Computed values

With r2SCAN+rVV10, we obtain for Al3PdLu3Ge2 (P-62m) an energy of formation of -0.86 eV/atom.
Calculations on Zr2B (R-3m) with DFT-r2SCAN yield an energy of formation of -0.50 eV/atom.
With DFT-r2SCAN, we obtain for Ga5Ba3 (P63/mmc) an energy of formation of -0.52 eV/atom.
With DFT-HSE06, we obtain for V12ZnCa3O32 (C2/m) an energy of formation of -2.55 eV/atom.